Simulation summary

Formula	Space group	System	Functional	Remark	Mean electronic dielectric constant ε$_∞$	Mean long-wavelength refractive index
HfTi3Si2C6	P3m1	+0.75% biaxial strain in the (0001) plane	DFT-r2SCAN	doubtful	13.39	3.660